Computed values

| Compound | Symmetry | Case | Functional | Remark | Result |
|---|---|---|---|---|---|
| Mg4 N1 O4 Sc1 | I4/mmm, #139 | temperature: 300, grain: 20 | r²SCAN | - | lattice thermal conductivity in its best direction at 300 K by the Boltzmann equation in r2SCAN 25.98 W/(m K); mean lattice thermal conductivity with one isotope of each element at 300 K by the Boltzmann equation in r2SCAN 26.31 W/(m K); share of the heat-carrying phonons' scattering that is by four-phonon collisions at 300 K by the Boltzmann equation in r2SCAN 9 %; free path beyond which half of the heat is carried at 300 K by the Boltzmann equation in r2SCAN 40.1 nm |
| NaSmSe2 | R-3m | - | PBEsol, with the gap widened to HSE06's | 4f levels left out | electronic permittivity with the gap widened to HSE06's 5.7; static permittivity with the gap widened to HSE06's 16.6 |
| Cl4 H8 N2 Pd1 | P422, #89 | - | HSE06+D3 | - | net moment 0.00 μB/atom |
| Au8 Li5 Sn3 | Pm-3m, #221 | - | r²SCAN | - | logarithmic mean energy of the phonons that couple in r2SCAN 5.8 meV; London penetration depth without defects in r2SCAN 41 nm; coherence length without defects in r2SCAN 550 nm; spread of the superconducting gap over the Fermi surface in r2SCAN 26 %; product of λ and the phonons' mean square energy in r2SCAN 88 meV² |
| Pb4 Te5 Zn1 | P3m1, #156 | - | r²SCAN | - | net moment 0.00 μB/atom |
| Br1 Lu1 S1 | Pmmn, #59 | - | r2SCAN with independent particles and HSE06's gap, at long wavelengths | - | long-wave birefringence by independent particles 0.110; long-wave refractive index by independent particles 2.08 |
| Mg2 Rh1 Ru1 | Pmmn, #59 | - | r²SCAN | - | energy of formation -0.07 eV/atom |
| Al1 Hf1 Os1 Sc1 | F-43m, #216 | - | r²SCAN | - | energy of formation -0.53 eV/atom |